Formula	Space group	Method	Magnetic moment [μB per atom]
BaCoAm2S5	I4/mcm	DFT (r2SCAN)	1.00
Ta4V2C3S3	C2/c	DFT (r2SCAN)	0.00
LaTi2Sn	Cmcm	DFT (r2SCAN)	0.21
EuSn3	Pm-3m	DFT (r2SCAN)	0.00
Sc3Co8Ge	R3m	DFT (r2SCAN)	0.92
Ra2YOsO6	Fm-3m	DFT (r2SCAN)	0.00
CrCoIr2	Pmmn	DFT (r2SCAN)	0.17
Cd2MnI6	P-31m	r2SCAN+U+rVV10	0.00
melilite-type SrGdAl3O7	Cmm2	DFT (r2SCAN)	0.00
CuMn2F9	C2/m	r2SCAN+U	0.50
Np2Be4AlSi3	P-4m2	DFT (r2SCAN)	0.83
Mn2Pt9As	P4/mmm	DFT (r2SCAN)	0.85